First-principles data

Within r2SCAN+U, Cd1 F5 Ni1 (No. 15) is found to have a hole mass (along c) of 2.0 m_e and a hole mass (along b) of 3.5 m_e. Fr1 Na5 P2 (No. 71) was studied in r2SCAN+rVV10, where its hole mass (along a) equals 0.65 m_e, its hole mass (along b) equals 1.9 m_e and its hole mass (along c) equals 11 m_e. Within r2SCAN+U, Bi2NiGaO6 (R3) is found to have a hole mass (in the ab plane) of 8.3 m_e and a hole mass (along c) of 2.6 m_e. As2 O7 Zr1 (No. 14) was studied in r²SCAN, where its hole mass (at 8° from the normal to the ab plane) equals 16 m_e and its hole mass (at 8° from a) equals 29 m_e. Within r2SCAN+rVV10, C₆H₁₆Cl₄N₄Pt (No. 14) is found to have a hole mass (along b) of 4.4 m_e, a hole mass (at 9° from c) of 5.1 m_e and a hole mass (at 9° from the normal to the bc plane) of 9.4 m_e. C8H8N18O8 (P-1) was studied in r2SCAN+rVV10, where its hole mass (at 12° from b) equals 3.0 m_e and its hole mass (at 3° from a) equals 5.6 m_e. tetragonal LaFeAsO was studied in r²SCAN, where its hole mass (in the ab plane) equals 0.54 m_e and its hole mass (along c) equals 45 m_e. Within r²SCAN, Cu1 Ga1 O8 W2 (No. 15) is found to have a hole mass (at 2° from a) of 3.0 m_e, a hole mass (at 2° from the normal to the ab plane) of 6.0 m_e and a hole mass (along b) of 11 m_e.